Simulation summary

[DFT-HSE06] Tl2MnSiS4 (space group I-42m, No. 121): largest spin moment on one atom = 4.498 μB